r²SCAN run on Nb7Ga24Sb (P4/mmm) finished: magnetic moment per atom = 0.00 Bohr magnetons per atom
r²SCAN run on orthorhombic TaCoB (Pmmn) finished: mass per unit volume = 12.80 g cm⁻³, formation energy ΔEcp relative to the most competing phases = 9 meV/atom, cohesive energy = 6.90 eV/atom, Fermi-level density of states = 0.28 per eV per atom
r²SCAN+rVV10 run on BaZnBiAs (I4/mmm), interstitial H finished: binding energy Eb of one inserted H atom = -0.68 eV, effective volume of one added hydrogen atom = 5.0 Å3, H-induced change in net cell magnetic moment (one atom added) = 0.00 μ_B
HSE run on monoclinic Cu2ZnSnTe3Se (Cm) finished: p-type Fermi surface complexity factor calculated with the HSE06 hybrid functional = 1.0, smallest eigenvalue of the HSE06 hole effective mass tensor = 0.19 m_0, maximum effective mass of holes over all directions with the HSE06 hybrid functional = 1.05 m_0, smallest HSE06 direct gap between the top two valence bands near the band edge = 0.06 eV, assured p-type complexity factor at the HSE06 level = 1.0, assured valence-band density of states effective mass at the HSE06 level = 0.37 m_0
r²SCAN run on La3Mg2Ag3In (Amm2) finished: B0 = 51 GPa
py-sc-fermi, on r²SCAN's energies with HSE06's band edges run on rhombohedral MgHgO2 (R-3m) finished: EF − EV at 700 K = 1.81 eV, log₁₀(p/cm⁻³) at 700 K = 7.9
r²SCAN+rVV10 run on cubic Ca6Sn2O (Fm-3m) (remark: with most of the surface rearranged) finished: elongation of the equilibrium crystal shape = 1, flatness of the Wulff polyhedron = 1, Wulff area fraction of the main facet family = 86 %, Wulff-averaged surface energy = 0.845 J/m², formation energy of a 5 nm nanoparticle = -1.081 eV/atom, sphericity Ψ of the equilibrium particle shape = 0.93
r²SCAN run on orthorhombic VIr, (110) slab finished: surface energy σ = 2.57 J/m²
r²SCAN run on rhombohedral Sr3Lu4O9 (R32), neutral O vacancy, O-rich finished: defect formation energy = 6.55 eV
r²SCAN run on orthorhombic Sc3Mn4Ge4 (Immm), (011) slab finished: work function = 3.42 eV
r²SCAN0 run on triclinic Ga7Ru(BF4)8 (P1) finished: calculated minimum direct energy gap = 4.19 eV, mass per unit volume = 3.01 g cm⁻³, formation energy ΔEcp relative to the most competing phases = 124 meV/atom
r²SCAN, against HSE06's band edges run on In3AlO6 (R-3), interstitial Ag finished: distance of the deepest charge transition level from the closer band edge = 1.03 eV